Computed values

[r²SCAN] triclinic ordered NiGe0.125Si0.875 (P-1, No. 2), neutral silicon vacancy (V_{Si}), Wyckoff position 2i (0.45, 0.86, 0.63), Si-rich limit: ΔE_f = 1.6 eV
[HSE] tetragonal BiIn2Se4 (P4/nnc, No. 126), substitutional antimony on the selenium site (Sb_{Se}) (remark: further charges may be stable): (3+/1+) thermodynamic transition level above the valence band edge = 0.39 eV, (3+/1+) thermodynamic transition level below the conduction band edge = 1.90 eV, (1+/0) thermodynamic transition level above the valence band edge = 0.50 eV, (1+/0) thermodynamic transition level below the conduction band edge = 1.80 eV, (0/1−) thermodynamic transition level above the valence band edge = 0.72 eV, (0/1−) thermodynamic transition level below the conduction band edge = 1.58 eV
[r²SCAN] Sc7Si2Te2 (Imm2): shortest Sc–Si bond length = 2.70 angstrom, shortest Sc–Te bond length = 2.85 angstrom
[HSE] monoclinic ZrO2 (P2_1/c, No. 14), nitrogen-nitrogen pair (N_{O}–N_{O}) (remark: N_O–N_O(+6) may not be converged): binding energy E_b (N_{O}²⁺ + N_{O}⁴⁺ ⇌ (N_{O}-N_{O})⁶⁺, positive if bound) = 1.65 eV
[HSE] CdTe, H migration by the interstitial mechanism, zinc-blende, charge +1 (remark: this method missed its lab check): migration energy for three-dimensional diffusion = 0.63 eV
[r2SCAN with HSE06 band edges] monoclinic BaCa(CO3)2 (P2_1/m, No. 11), oxygen vacancy (V_{O}), Wyckoff position 4f (0.35, 0.54, 0.11): unpaired electron number in the q = +2 state = 0.00, unpaired electron number in the q = +1 state = 1, unpaired electron number in the q = 0 state = 0.00, unpaired electron number in the q = -1 state = 1, unpaired electron number in the q = -2 state = 0.00
[r2SCAN+rVV10 with HSE06 band edges] Sr2GaAlSe5 (Cmc21), Mg on Ga's site, in the growth that favours it most (remark: further charges may be stable): defect formation energy ΔH_D,q (q = +1, E_F = E_V) = 1.32 eV, defect formation energy ΔH_D,q (q = 0, E_F = E_V) = 1.17 eV, defect formation energy ΔH_D,q (q = -1, E_F = E_V) = 1.56 eV
[r2SCAN with HSE06 band edges] tetragonal LiScO2 (I4_1/amd, No. 141), substitutional chlorine on the oxygen site (Cl_{O}) (remark: further charges may be stable): (1+/0) thermodynamic transition level above the valence band edge = 5.21 eV, (1+/0) thermodynamic transition level below the conduction band edge = 0.55 eV
[HSE] rhombohedral Rb3H6TeO6Cl3 (02-21) surface (R-3c, No. 167), H-terminated, with O, H (out of HCl), HO2 (out of RbHO2) and Te beneath, from the bulk band edges: electron affinity (EA) = 2.2 eV
[r2SCAN+rVV10] CdZnSe (Cd content 62.9%) (F-43m, No. 216), random solid solution: average volume per atom = 26 Å^3/atom
[r²SCAN] GdGa0.75Sc0.25O3 (Pnma, No. 62), random solid solution: enthalpy of formation = -3.1 eV per atom
[r2SCAN+rVV10] monoclinic BiSnBS4 (0 0 1) surface (P2_1, No. 4), Bi-terminated, with S beneath: calculated band gap at the surface = 1.66 eV
[HSE] hexagonal Gd2O3 (P-3m1), (0001) surface, ending in O over Gd, from the bulk band edges: electron affinity (EA) = 1.4 eV [measured: Gd2O3 (Ia-3): electron affinity = 2.5 eV]
[HSE] tetragonal Cu2GaAlTe4 (1 0 1) surface (I-42m, No. 121), terminated by a half layer of Ga, with Te beneath, from the bulk band edges: electron affinity (EA) = 4.3 eV
[r²SCAN] Gd0.5Y1.5WO6 (P212121), random alloy: average Gd–O bond length = 2.36 angstrom, average Y–O bond length = 2.34 angstrom
[r2SCAN with HSE06 band edges] monoclinic Ta2O3(TeO3)2 (P2_1/c, No. 14), tellurium interstitial (Te_{i}) (remark: further charges may be stable): zero-phonon line energy E_ZPL for capture of an electron by the defect with charge +3 = 2.54 eV, relaxation energy for electron capture in charge state +3 = 0.83 eV, mean phonon energy ħω for electron capture at q = +3 = 59 meV, lower-bound Huang-Rhys factor for capture of an electron by the defect with charge +3 = 14.1, classical NMP barrier (e⁻ capture, initial charge state +3) = 0.87 eV, PL band maximum ħω_max for radiative capture of a CBM electron in charge state +3 = 1.71 eV
[r²SCAN] CaPdIn2 (Cmcm), dilute Mn solute (remark: it replaces In; with a chemical potential of -0.55 eV for the replaced atom): solution enthalpy referenced to the pure solute element = 0.26 eV
[r2SCAN with HSE06 band edges] thortveitite (Sc2Si2O7) (C2/m), Co on Sc's site: spectral width of the emission at T = 300 K (e⁻ capture, initial q = 0) = 0.70 eV
[HSE] β-Ga2O3, substitutional tin on the gallium site (Sn_{Ga}), 4i Wyckoff site with reduced coordinates (0.34, 0, 0.19): (1+/0) thermodynamic transition level above the valence band edge = 4.18 eV, (1+/0) thermodynamic transition level below the conduction band edge = 0.03 eV [measured: Ga2O3 (β, C2/m): defect level below the conduction band = 10 meV, or 0.01 eV (for Sn, donor, activation energy)]
[r2SCAN with HSE06 band edges] PbSb2O6-type CaSb2O6 (P-31m, No. 162), antisite calcium on the antimony sublattice (Ca_{Sb}): (2−/3−) thermodynamic transition level above the valence band edge = 3.32 eV, (2−/3−) thermodynamic transition level below the conduction band edge = 1.46 eV
[r²SCAN] cubic LiRhIn2 (1 1 1) surface (Fm-3m, No. 225), terminated by a half layer of Li, with In beneath: outward displacement of the outermost Li atoms relative to the slab centre = -0.01 angstrom
[r²SCAN] KYO2 (R-3m), (10-11) surface, ending in half a plane of K over O, from the bulk band edges: ionization potential = 3.9 eV
[r²SCAN] cubic Ca3Ni4In4 (1 0 0) surface (I-43m, No. 217), terminated by 2 In, with 2 Ni beneath: work function Φ = 4.2 eV
[HSE] 4H-SiC (P6_3mc, No. 186), carbon-nitrogen pair (C_{Si}–N_{i}) (remark: the host may rearrange around C_Si–N_i(+3); C_Si–N_i can rearrange into a lower defect; shallow levels aren't counted): highest stable charge state = 3 e
[HSE] RuAsTe (P21/c), O on Te's site: (1+/0) thermodynamic transition level above the valence band edge = 0.04 eV, (1+/0) thermodynamic transition level below the conduction band edge = 1.60 eV, (0/1−) thermodynamic transition level above the valence band edge = 1.10 eV, (0/1−) thermodynamic transition level below the conduction band edge = 0.54 eV
[HSE] alpha-quartz SiO2 (P3_221, No. 154), sulfur-vacancy pair (S_{O}–V_{O}) (remark: S_O–v_O(+2) has rearranged away from the named sites; S_O–v_O(+2) may not be converged; shallow levels aren't counted): highest stable charge state = 2 e
[HSE] monoclinic As2Se3 (C2/m, No. 12), hydrogen in an interstitial position (H_{i}): (1+/1−) thermodynamic transition level above the valence band edge = 0.78 eV, (1+/1−) thermodynamic transition level below the conduction band edge = 0.22 eV
[r2SCAN with HSE06 band edges] melilite-type Ba2MgSi2O7, substitutional phosphorus on the silicon site (P_{Si}), growth conditions most conducive to defect formation (remark: further charges may be stable): formation energy (E_F = E_g/2) = -0.05 eV
[r2SCAN+rVV10 with HSE06 band edges] orthorhombic Ag2SnTe2S (Cmc2_1, No. 36), antisite silver on the tin sublattice (Ag_{Sn}) (remark: further charges may be stable): (0/1−) thermodynamic transition level above the valence band edge = 0.03 eV, (0/1−) thermodynamic transition level below the conduction band edge = 0.56 eV, (1−/2−) thermodynamic transition level above the valence band edge = 0.37 eV, (1−/2−) thermodynamic transition level below the conduction band edge = 0.22 eV
[HSE] AlN, Ni migration by the interstitial mechanism, wurtzite, charge 0 (remark: this method missed its lab check): migration barrier in the (0 0 1) plane = 0.91 eV
[r²SCAN] Ir4Si5 (P21/m), (001) surface, ending in half a plane of Si over Si and 2 Ir and, on the other side, ending in half a plane of Si over Si and Ir: averaged surface energy E_surf = 2.08 J/m^2, mean tensile surface stress τ (in-plane average) = 1.1 N/m
[HSE] monoclinic Rb2LiVCl6 (1 0 0) surface (C2/m, No. 12), Rb-terminated, with Cl beneath, from the bulk band edges: ionization potential = 6.6 eV